Within BLYP, a (010) slab of AuCu4Al5 intermetallic in No. 8 (slab thickness = 6.2 Å) (remark: doubtful) is found to have a DOS near EF (about ±0.2 eV) of 0.407 states/eV per atom.